DFT results

[HSE] t-HfO2:Cr (P42/nmc) with 18.8% Cr on the cation sublattice and 4.69% charge-compensating V_O on the O sublattice, relaxed lattice parameters and positions (zero stress), one Hf26Cr6O61 SQS, no configurational averaging (remark: not checked against measurements; the tetragonal cell is distorted, and is tetragonal only on average): average high-frequency dielectric constant ε_∞ = 4.48
[HSE06 (relaxed in HSE06)] oxygen vacancy in amorphous indium–zinc oxide (In:Zn atomic ratio 1:1), Δμ = 0 relative to ½O2, E_F = CBM, sample 1 with 162 atoms (remark: a learned potential made the glass; not checked against measurements; corrected for the glass's own relaxation): formation energy of the most stable site plus percolation barrier for migration, charge +2 = 2.94 eV
[harmonic transition-state theory on rev-vdW-DF2] CH3CH(CH2)OH(ads) → CH3C(CH2)OH(ads) + H(ads) on the Ru(0001) surface (remark: this method missed its lab check on barriers): 200 °C forward rate constant, log10(k/s⁻¹) = 9.8, 300 °C forward rate constant, log10(k/s⁻¹) = 10.3, 400 °C forward rate constant, log10(k/s⁻¹) = 10.7, common logarithm of the rate constant of the back reaction in s⁻¹ per site, at 300 °C and unit coverages = 5.6
[r²SCAN+rVV10] a free-standing (111) film of 5 cation layers cut from polar orthorhombic (Pca21) HfO2, polar axis c, at -1.5% biaxial strain, bare (remark: the same calculation in HSE06 missed its lab check; the k-mesh can miss a band edge): ionization energy (IE) from the bulk VBM at the face with positive polarization charge = 6.27 eV, ionization energy (IE) from the bulk VBM at the face with negative polarization charge = 8.72 eV
[ωB97M-V/SMD//B3LYP-D4] Si–O bond cleavage in Si(OSiH3)(OH)2-OH (a cluster model of SiO2) by HF together with H3O⁺ in aqueous solution, with 3 extra water molecules treated explicitly, 1 mol L⁻¹ preassembled etchant, via an associative pathway (remark: this method missed its lab check): free energy of the pre-reaction complex with respect to the isolated reactants at 25 °C = 30.2 kJ mol⁻¹, ΔG(separated reactants → TS1) for Si-F formation with 3 H transfers at 25 °C = 63.8 kJ mol⁻¹, Gibbs energy of the addition intermediate at 25 °C measured from the isolated reactants = 15.5 kJ mol⁻¹, free energy of the second transition state (Si–O bond breaking) relative to the isolated reactants at 25 °C = 23.1 kJ mol⁻¹, relative Gibbs energy of the post-reaction complex (25 °C, separated reactants as zero) = -8.0 kJ mol⁻¹
[HSE] N on O's site in amorphous In-Ga-Zn oxide (In:Ga:Zn = 3:2:1), at an O site originally bonded to Ga at 1.88 Å, Zn at 2.15 Å, In at 2.17 Å, Ga at 2.25 Å (remark: a learned potential made the glass; not checked against measurements, and a related check on crystals missed; one site in one model): (+1/−1) transition level above the valence band = 1.26 eV
[r²SCAN+rVV10] a-SiO2 (4.1 OH/nm²), (2,4-dimethylpentadienyl)(ethylcyclopentadienyl)ruthenium adsorbed on a full inhibitor layer of trimethoxy(propyl)silane (bound by Si(nPr)(OMe)3 + H* → SiC5H13O2* + CH4O; 2.8 per nm²), 1.45 nm² surface unit cell (remark: not checked against measurements; one patch of a glass that a learned potential made; the slab has a lower form): molecular adsorption energy (negative if bound) = -0.64 eV
[rev-vdW-DF2] reaction Ni(Cp)* → Ni* + (Cp)* on Si-terminated NiSi2(111) (remark: this method puts whole depositions too far uphill): ΔE_rxn (species adsorbed separately) = 0.28 eV
[r²SCAN] amorphous-phase InGaZnO4, O atom (bonded to 2 In, 1 Ga and 1 Zn; 3.03 Å from the defect) at interstitial H (charge -1; as a hydroxyl; nearest metals Zn at 2.4 Å, Zn at 2.5 Å, Zn at 2.6 Å, In at 2.6 Å and Ga at 2.8 Å) (remark: such values missed their lab check; a learned potential made the glass; it may ionize in a larger cell; metals trap two of the electrons, and in HSE06 such forms are almost never as stable as charge +1): C_Q(¹⁷O) = 1.81 MHz, asymmetry parameter of the nuclear quadrupole interaction = 0.83
[HSE] A-type lanthana, silicon–hydrogen defect pair (Si_La–H_i), lowest-energy configuration for each charge state (remark: not checked against measurements): charge-state -2 relaxation volume, Fermi level pinned to the valence band edge = 9.1 Å^3, trace of the relaxation volume tensor for q = -2, E_F at the CBM = 7.5 Å^3, formation energy shift per percent of tensile biaxial (001) strain, q = -2, at E_F = E_V = -109 meV/%, lowest slope of formation energy vs. tensile strain among defect orientations, uniaxial stress along [100], charge -2, Fermi level at the valence band maximum = -38 meV/%, maximum strain derivative of the defect formation energy over orientations, uniaxial tension along [100], charge state -2, Fermi level at the VBM = -3 meV/%
[HISS] O vacancy with added N near the interface of monoclinic HfO2(001) on amorphous SiO2, 0.2 Å inside the m-HfO2 layer, measured from interface 1 (remark: one site in one model; the defect moves or rebonds away from this site; not checked against measurements): passivation reaction energy (negative if exothermic) exchanging atoms with N2 molecules (Fermi level at mid-gap of monoclinic HfO2) = 2.66 eV, passivation reaction energy (negative if exothermic) from NH3, releasing 3/2 H2 (Fermi level at mid-gap of monoclinic HfO2) = 3.89 eV
[harmonic transition-state theory on rev-vdW-DF2] decomposition of surface-bound CO to surface-bound carbon and oxygen atoms on aluminum/scandium-terminated Al3Sc(111) (remark: this method missed its lab check on barriers; no saddle, as the path falls straight to the products): 200 °C forward rate constant, log10(k/s⁻¹) = 7.1, 300 °C forward rate constant, log10(k/s⁻¹) = 7.8, 400 °C forward rate constant, log10(k/s⁻¹) = 8.4, log10 of the reactive sticking coefficient at 300 °C = 0.0
[HSE06 ΔSCF on r²SCAN+rVV10 geometries] hydroxylated (0001) surface of α-Al2O3 with a bridging OH density of 15.3 nm⁻², Si atom (bonded to 2 H, and to O of the surface) of intact adsorbed SiH2, coverage 0.73 × 10¹⁴ cm⁻² (remark: its lab check passed, but had no case like this): silicon 2p3/2 ionisation energy referred to the adsorbate-free surface's vacuum level after calibration against a single measured line = 104.17 eV
[ωB97M-V/SMD//B3LYP-D4 with 12 explicit outer waters plus a DLPNO-CCSD(T) correction found without them] [MoO2(C3H2O4)(OH)(H2O)]⁻ = [MoO3(C3H2O4)(H2O)]²⁻ + H⁺ (aqueous), ligand, in any protonation state: malonate (remark: the same calculation in ωB97M-V/SMD missed its lab check; the method's mean absolute error on like measurements is 1.9 log units): ionisation constant pKa at 25 °C = 1.6
[r²SCAN] (Ca, Ge)-codoped w-AlN with Ca on 4.17% and Ge on 4.17% of cation sites, relaxed lattice parameters and positions (zero stress), one Al44Ca2Ge2N48 SQS, no configurational averaging: longitudinal bulk acoustic wave velocity along the c axis, open circuit = 10.65 km/s
[RPBE on r²SCAN geometries] Ti2N (space group P42/mnm), W migration by the vacancy mechanism, on Ti's site, paired with a vacancy of Ti (remark: not checked against measurements; activation energies built on it missed their lab check): E_m (3D) = 3.44 eV, peak energy of the highest impurity–vacancy exchange step, measured from the most strongly bound impurity–vacancy pair = 3.44 eV